{"compound": "La4Pd12As", "space_group": "Im-3m, No. 229", "method": "DFT-r2SCAN", "calculated Eg [eV]": 0.00}
{"compound": "Sr2Pd2Ag", "space_group": "C2/c, No. 15", "method": "DFT-r2SCAN", "heat of formation [eV per atom]": -0.54}
{"compound": "CaCoSi3", "space_group": "Cmmm, No. 65", "method": "DFT-r2SCAN", "reflectance at 450 nm [%]": 43, "reflectance at 550 nm [%]": 36, "reflectance at 633 nm [%]": 37, "reflectance at 650 nm [%]": 39}
{"compound": "BiTa2O6F", "space_group": "Imma, No. 74", "method": "DFT-r2SCAN", "B0 [GPa]": 145}
{"compound": "Na4P3", "space_group": "Cmcm, No. 63", "method": "DFT-r2SCAN", "imaginary part of the interband dielectric function at 0.5 eV": 0.92, "imaginary part of the interband dielectric function at 0.75 eV": 0.36, "imaginary part of the interband dielectric function at 1 eV": 1.0, "imaginary part of the interband dielectric function at 1.25 eV": 1.0, "imaginary part of the interband dielectric function at 1.5 eV": 3.4, "imaginary part of the interband dielectric function at 2 eV": 2.1}
{"compound": "MgZr2Pd2Zn2", "space_group": "C2/m, No. 12", "method": "DFT-r2SCAN", "imaginary part of the interband dielectric function at 0.5 eV": 54, "imaginary part of the interband dielectric function at 0.75 eV": 45, "imaginary part of the interband dielectric function at 1 eV": 43, "imaginary part of the interband dielectric function at 1.25 eV": 31, "imaginary part of the interband dielectric function at 1.5 eV": 26, "imaginary part of the interband dielectric function at 2 eV": 19}
{"compound": "Rb4NiSbCl12", "space_group": "Cmmm", "method": "r²SCAN+U+rVV10", "local magnetic moment on Ni [μB]": 1.20}
{"compound": "Ba4BiSbO", "space_group": "I4mm", "method": "r²SCAN+rVV10", "distance to the convex hull [meV/atom]": 0.0, "cohesive energy per atom [eV per atom]": 4.22, "calculated density [g/cc]": 5.80, "DFT+SOC formation energy [eV per atom]": -1.768}
{"compound": "ScPt6Cu5", "space_group": "P2/m, No. 10", "method": "DFT-r2SCAN", "dNN(Pt–Cu) [angstrom]": 2.62, "dNN(Sc–Pt) [angstrom]": 2.70}
{"compound": "PSe3Cl", "space_group": "P21", "method": "r²SCAN+rVV10", "average Bader charge of P [e]": 0.89, "average Bader charge of Se [e]": -0.11, "average Bader charge of Cl [e]": -0.56}
{"compound": "Ni5Pd2Pt5", "space_group": "C2/m, No. 12", "method": "DFT-r2SCAN", "density of states at the Fermi energy [per eV per atom]": 1.08}
{"compound": "K5Se3", "space_group": "I4/m", "method": "r²SCAN+rVV10", "Se–Se nearest-neighbor distance [angstrom]": 2.43, "K–K nearest-neighbor distance [angstrom]": 3.00, "dNN(K–Se) [angstrom]": 3.19}
{"compound": "C12H12BrIO2", "space_group": "P-1, No. 2", "method": "r²SCAN+rVV10", "electric field gradient (EFG) Vzz at iodine nuclei [×10²¹ V/m²]": 107, "EFG asymmetry parameter η at the I site": 0.02, "absolute value of the nuclear quadrupole coupling constant of iodine [MHz]": 1775, "highest I NQR frequency [MHz]": 532, "electric field gradient (EFG) Vzz at bromine nuclei [×10²¹ V/m²]": 74.1, "EFG asymmetry parameter η at the Br site": 0.11}
{"compound": "MgPdCuZn", "space_group": "F-43m", "method": "DFT-r2SCAN", "elastic stiffness constant C11 [GPa]": 125, "elastic stiffness constant C12 [GPa]": 111, "elastic stiffness constant C44 [GPa]": 70.4}
{"compound": "TiPd4Cu", "space_group": "C2/m", "method": "DFT-r2SCAN", "imaginary part of the interband dielectric function at 0.5 eV": 44, "imaginary part of the interband dielectric function at 0.75 eV": 41, "imaginary part of the interband dielectric function at 1 eV": 33, "imaginary part of the interband dielectric function at 1.25 eV": 31, "imaginary part of the interband dielectric function at 1.5 eV": 33, "imaginary part of the interband dielectric function at 2 eV": 33}
{"compound": "SrPdPtGa2", "space_group": "P4/nmm, No. 129", "method": "DFT-r2SCAN", "density of states at the Fermi level with spin-orbit coupling [per eV per atom]": 0.54}